{"formula": "cubic yttrium sesquioxide", "case": "Zr-vacancy pair (Zr_Y–Va_O), charge 0, spin 1/2, on the Y site with 6 O at a mean 2.28 Å, about C1 symmetry, nucleus: Y with 5 O at 2.26 to 2.32 Å, 3.75 Å from the atom with the most spin", "xc": "DD-PBE0 on HSE06 geometries", "remark": "the isotropic part lacks core polarization", "A_iso(⁸⁹Y) [MHz]": -62.1, "⁸⁹Y uniaxial hyperfine constant (A∥ − a_iso)/2 [MHz]": -3.53}
{"formula": "HfZrO4", "sg": "Pc", "case": "Sc on Hf's site next to Y on Zr's site, polar orthorhombic phase, Hf and Zr in alternate (001) planes, charge -1, spin 1/2, about C1 symmetry, nucleus: Y with 8 O at 2.15 to 3.07 Å, part of the defect, 2.37 Å from the atom with the most spin", "xc": "DD-PBE0 on HSE06 geometries", "remark": "this charge is never the stable one; the isotropic part lacks core polarization", "A_iso(⁸⁹Y) [MHz]": 1.81, "⁸⁹Y uniaxial hyperfine constant (A∥ − a_iso)/2 [MHz]": -0.53}